DFT results

| compound | symmetry | case | functional | remark | result |
|---|---|---|---|---|---|
| Ag₃TiF₇ | Cm | at the lattice parameters of Ag₃HfF₇ | DFT-HSE06 | - | calculated E_gap 4.1 eV |
| AsTe | I4/mmm | - | DFT-PBEsol | - | average DOS within approximately ±0.2 eV of the Fermi level 0.360 states/eV per atom; ⟨vF⟩ 12.04 10⁵ m/s |
| LaZr₂Ga₂ | I4/mmm | - | PET-OMat-S (machine-learned potential) | without LO-TO splitting | top zone-centre optical mode 210 cm^-1 |
| Ca3Al4Cd2 | P-62m | - | SCAN+rVV10 | doubtful | average DOS within approximately ±0.2 eV of the Fermi level 0.386 states/eV per atom |